Simulation summary

the reaction SiHF2* → SiF2* + H* on Mo(321) | optB88-vdW//rev-vdW-DF2 (remark: not checked against measurements) | reaction energy with each species adsorbed separately -0.27 eV
gaseous Te(NCO)2 | PBE0-D3(BJ) | Te-N bond length (central atom to ligand) 2.009 Å | IAO atomic charge at the Te centre 0.80 e | QTAIM atomic charge q(Te) at the central atom 1.10 e
reaction RhH(PF3)3(g) + e⁻ → Rh(PF3)3⁺(g) + H⁻(g) + e⁻ | ωB97M-V//ωB97X-D3(BJ) (remark: not checked against measurements) | thermochemical threshold at 0 K 9.72 eV
the gas-phase dissociative electron attachment e⁻ + SnOI → SnI⁻ + O | ωB97M-V//ωB97X-D3(BJ) (remark: not checked against measurements) | thermochemical threshold at 0 K 1.86 eV
single In adatom on suspended graphene with a tetravacancy made by removing one C atom and its three neighbours, each of its 6 edge atoms terminated by one H | rev-vdW-DF2 on r2SCAN+rVV10 geometries (remark: not checked against measurements) | energy barrier for passing through the monolayer from the landing site 2.27 eV
zincblende GeSi, Be-for-Si substitution, ordered structure, -2 charge state | DFT (PBEsol) | diagonal element of the isotropic on-site force-constant matrix of Be 8.9 eV/Å²
clean α-Al2O3(0001) surface, surface O atom (bonded to 2 Al, and to Si of the adsorbate; 0.4 Å above the adsorbate-free surface's top heavy atom) beside reacted SiMe3(OH) (split into C2H7OSi (on Al and O) and CH3 (on Al)), areal coverage of 0.73 per square nanometer | HSE06 ΔSCF on r2SCAN+rVV10 geometries (remark: its lab check passed, but had no case like this; other products may be lower) | O 1s core-level binding energy (CLBE, from the surface's pre-adsorption vacuum level, aligned to one measured peak) 536.69 eV | O 1s core-level shift with respect to the substrate line 1.45 eV
gas-phase DEA reaction CH3 + e⁻ → CH2 + H⁻ | CCSD(T)//ωB97X-D3(BJ) (remark: not checked against measurements) | thermochemical threshold at 0 K 3.98 eV
(2×2) phase of fcc-site O on Ir(111) at 1/4 ML coverage, Cl atom (in CH3Cl2Si; bonded to Si) of reacted SiMeCl3 (split into CH3Cl2Si (on Ir and O) and Cl (on Ir)), areal coverage of 0.98 per square nanometer | PBEsol ΔSCF on r2SCAN+rVV10 geometries (remark: its lab check passed, but had no case like this; other products may be lower) | Cl 2p3/2 core-level binding energy relative to EF (calibrated against one experimental peak) 199.35 eV
NH3/β-Mo2N(001) (clean surface), not dissociated, surface concentration 0.69E14 cm-2 | r2SCAN+rVV10 (remark: this method missed its lab check; the surface is metastable, as it has a lower form) | binding energy to the surface (negative if bound) -1.30 eV
cubic Dy2O3, In-for-Dy substitution, 8a site, 6-fold coordinated by O, average neighbour distance 2.28 Å, with elemental reservoirs | rev-vdW-DF2 with HSE06 band edges (remark: the guest's 4f shell is frozen; not checked against measurements) | E_form (EF at midgap) 5.04 eV | favored charge state for the Fermi level at the gap center 0.00 e
CdI2-type HfS2, P-for-S substitution | HSE06 hybrid DFT (remark: not checked against measurements) | zero-phonon line for electron capture in charge state 0 1.29 eV